{"formula": "trigonal Bi2Sn2Te5", "sg": "No. 164", "xc": "r²SCAN+rVV10", "shear modulus [GPa]": 18, "Young modulus [GPa]": 45}
{"formula": "Ti5GeN4", "sg": "P63/mmc", "case": "neutral Ge vacancy", "xc": "r2SCAN", "vacancy-induced change in total magnetic moment [Bohr magnetons]": 0.00}
{"formula": "orthorhombic Ga5La2Zn3", "sg": "No. 72", "xc": "RPBE", "DFT-RPBE adsorption energy E_ads of H [eV]": -0.079, "DFT-RPBE CO adsorption energy [eV]": -0.45, "RPBE adsorption energy difference ΔE_H − ΔE_CO [eV]": 0.37}
{"formula": "ThRh3As2", "sg": "C2/m", "xc": "r2SCAN", "shear modulus [GPa]": 63, "Young modulus [GPa]": 169}
{"formula": "orthorhombic LiN3Si2", "sg": "No. 36", "xc": "the study of doping limits (r²SCAN+rVV10, against HSE06's band edges)", "n-type dopability limit below the conduction-band minimum (CBM) [eV]": 1.71, "p-type pinning energy relative to the VBM [eV]": 0.78, "min(n-type doping limit below CBM, p-type doping limit above VBM) [eV]": 0.78}
{"formula": "Ti7SnNb8Sb8O48", "sg": "P1", "xc": "r²SCANh", "volume per atom [Å³ per atom]": 12.3}
{"formula": "orthorhombic CGa2Ta4", "sg": "No. 55", "xc": "r2SCAN", "shear modulus [GPa]": 119, "Young modulus [GPa]": 298}
{"formula": "monoclinic CdGa2S2Se2", "sg": "No. 5", "xc": "r²SCAN+rVV10", "hydrogenic donor binding energy [meV]": 34.6, "donor Bohr radius [angstrom]": 22.4, "static dielectric constant for point-charge screening": 9.3}